Within vdW-DF2, Hf(OiPr)4 adsorbed on bare W(110) (molecularly adsorbed at 0.67 per nm²) is found to have a d<sub>min</sub>(Hf_ads-W_surf) of 2.90 angstrom.